Calculated properties

Formula; Case; Method; Remark; Result
beta-silicon nitride; hydrogen–vacancy defect pair (H_i–v_N), charge -1, spin 1/2, on the N site with 3 Si at a mean 1.74 Å, about C1 symmetry, nucleus: Si with 4 N at 1.71 to 1.74 Å, 5.48 Å from the atom with the most spin; r²SCAN on HSE06 geometries; "this charge is never the stable one; the isotropic part lacks core polarization"; "isotropic ²⁹Si hyperfine coupling a -38.7 MHz; axial ²⁹Si hyperfine coupling b (A∥ = a + 2b) -2.15 MHz"
Si(110), with one H on each top Si atom, after replacing 9.6 H per nm² by Cl; reaction H(surface) + HCl(g) → Cl(surface) + H2(g), 1.25 nm² cell; RPBE//r²SCAN+rVV10; r2SCAN+rVV10 missed its lab check on metals; "mean reaction energy (from zero up to this coverage) -0.26 eV; mean reaction energy (from 7.2 per nm² up to this coverage) 0.13 eV"
clean strained Si(001)-(2×1), ε_∥ = +1.5%; reaction Ge (adatom) + Si (top layer) → Ge (top layer) + Si (adatom) (incorporation of an adatom), surface supercell of 2.44 nm²; HSE06-D3(BJ)//r²SCAN+rVV10; not checked against measurements; incorporation energy (negative if favourable) 0.04 eV
tetragonal (P42/nmc) Hf0.5Zr0.5O2 with Y on 6.25% of the cation sites and compensating vacancies on 1.56% of the O sites; clamped to the polar phase's (111) plane at 0% biaxial strain, in its own lowest orientation, one quasi-random Hf15Zr15Y2O63 cell; r²SCAN+rVV10; -; "mean Bader charge of Y 2.26 e; mean Bader charge of Hf 2.73 e; mean Bader charge of Zr 2.70 e; mean Bader charge of O -1.36 e"